| Compound | Symmetry | Functional | Remark | Result |
|---|---|---|---|---|
| CuP4Se4I | Cmce | r2SCAN+rVV10 | - | size of the I NMR quadrupolar coupling CQ 511 MHz; maximum iodine nuclear quadrupole resonance (NQR) frequency 138 MHz |
| PtPr3I3 | I4_132 | HSE06 | 4f levels left out | calculated band-gap energy 0.0 eV |
| MoTiB2 | Pmc2_1 | r2SCAN | - | size of the Mo NMR quadrupolar coupling CQ 1.75 MHz; maximum molybdenum nuclear quadrupole resonance (NQR) frequency 0.524 MHz |
| Eu2B5O9(OH)·H2O | P1 | r2SCAN | - | electron mass 24° off the [10−1] direction 0.54 m_0; electron mass 23° off the [01−1] direction 0.57 m_0; electron effective mass at 17° from the a axis 0.67 m_0 |
| FeCsSbF6 | P1 | r2SCAN+U | - | effective mass of electrons at an angle of 28° to the normal of the (100) plane 2.9 m_0; electron mass 15° off the [011] direction 4.8 m_0; electron mass 11° off the [11−1] direction 7.7 m_0 |
| D03 vanadium-gallium | - | r2SCAN | - | spacing between the uppermost valence band and the next one of like spin 0.42 eV |
| Cu2Pd5La2 | P4/mmm | r2SCAN | - | shear modulus 25.8 GPa; Young's modulus 72.1 GPa; Poisson coefficient 0.40; ρ_calc 9.48 g/cm^3; K 115 GPa; AU 0.53 |
| CoScGe | Pnma | r2SCAN | - | occupation n_3d per Sc atom 1.9; band center ε_3d − EF of occupied Sc states -2.14 eV; occupation n_3d per Co atom 7.9; band center ε_3d − EF of occupied Co states -1.96 eV; occupation n_4s per Ge atom 1.4; band center ε_4s − EF of occupied Ge states -9.32 eV |